Computed values

[our DFT code (r²SCAN)] crystal of InSe grown at anion share 1 and a temperature of 650 °C, with cadmium doping of 10^17.1 per cm³: log10 of the holes per cm³ = 17.03, log10 of the compensating charge per cm³ = 14.8, log10 of the solubility per cm³ = 17.59, supersaturation = -0.0990 eV
[VASP (PBEsol with hybrid band edges)] WSe2, doped with 10^20.7 cm⁻³ Ta, grown at 1100 °C with anion share 0.6: log10 of the holes per cm³ = 20.70, log10 of the solubility per cm³ = 20.84, supersaturation = -0.0928 eV
[VASP (PBEsol with hybrid band edges)] crystal of Cu2O grown at anion share 0.65 and a temperature of 600 °C, with nitrogen doping of 10^19.6 per cm³: log10 of the holes per cm³ = 10.99, acceptor level = 0.512 eV, log10 of the compensating charge per cm³ = 19.16
[VASP (PBEsol)] WS2, doped with 10^19.47 cm⁻³ Ta, grown at 1100 °C with anion share 0.6: log10 of the holes per cm³ = 18.95, log10 of the solubility per cm³ = 20.97, supersaturation = -1.01 eV
[HSE (33% exact exchange) defect energies in mass action] crystal of SnSe grown at anion share 0.98 and a temperature of 500 °C, with sodium doping of 10^19.95 per cm³: log10 of the holes per cm³ = 19.95, log10 of the compensating charge per cm³ = 17, supersaturation = 0.118 eV
[VASP (PBEsol)] crystal of MoS2 grown at anion share 0.85 and a temperature of 1100 °C, with niobium doping of 10^17.6 per cm³: log10 of the holes per cm³ = 17.33, acceptor level = 0.0980 eV, log10 of the solubility per cm³ = 20.98, supersaturation = -1.56 eV
[our DFT code (r²SCAN)] crystal of GaSe grown at anion share 0.9 and a temperature of 900 °C, with zinc doping of 10^17.6 per cm³: log10 of the holes per cm³ = 17.01, supersaturation = -0.368 eV
[VASP (PBEsol with hybrid band edges)] hexagonal 4H-SiC grown at T = 1500 °C (anion share 0.8) and doped to 10^17.55 cm⁻³ with aluminum and to 10^16.2 cm⁻³ with tin: log10 of the holes per cm³ = 15.59, log10 of the compensating charge per cm³ = 12.58, supersaturation = 0.238 eV
[VASP (PBEsol with hybrid band edges)] crystal of SnS with sodium doping of 10^18.15 per cm³, thermally annealed at 275 °C following 325 °C growth at anion share 1 under hydrogen at 10^−2.5 bar (remark: hydrogen from H2 or its compound with the anion, whichever gives it the lower chemical potential): log10 of the holes per cm³ = 18.54
[our DFT code (r²SCAN)] crystal of AlSb grown at anion share 0.55 and a temperature of 600 °C, with zinc doping of 10^18.6 per cm³: log10 of the holes per cm³ = 18.60, acceptor level = 0.0334 eV, log10 of the compensating charge per cm³ = 12.08, supersaturation = -0.602 eV
[HSE (33% exact exchange) defect energies in mass action] GaSb, doped with 10^20.53 cm⁻³ Zn, grown at 700 °C with anion share 0.5: log10 of the holes per cm³ = 20.53
[HSE (25% exact exchange, 33% in cubic BN) defect energies in mass action] BAs, doped with 10^18.65 cm⁻³ Be, grown at 900 °C with anion share 0.24: log10 of the holes per cm³ = 18.60, log10 of the solubility per cm³ = 19.05, supersaturation = -0.191 eV